Simulation summary

SnPbZr6O8F12 [F-43m]
functional: PBE
remark: doubtful: it includes the strain energy of another functional's geometry
excess enthalpy over a mechanical mixture of Fm-3m PbZr<sub>3</sub>O<sub>4</sub>F<sub>6</sub> and Fm-3m SnZr<sub>3</sub>O<sub>4</sub>F<sub>6</sub>: -0.093 meV per atom